Computed values

Task: estimate the r2SCAN+rVV10 result for the band of the antisymmetric C-H stretch of CH3 bonded to N (mixed with the antisymmetric C-H stretch of CH3 bonded to C; the higher in wavenumber of 2 such; 2 modes per cell) at the reacting site before the step (O)2Hf(NEtMe)2* + H2O → (O)2Hf(NEtMe)(OH)* + HNEtMe (earlier: Hf(NEtMe)4 binds at O-H and loses NEtMe as HNEtMe, then the grafted group loses NEtMe as HNEtMe to another O-H) on amorphous SiO2 with 4.1 OH/nm² (simulation cell of 1.5 nm²) (remark: not checked against measurements; one small patch, and a learned potential made the glass).
Answer: surface-normal component of the infrared intensity per cell 10 km/mol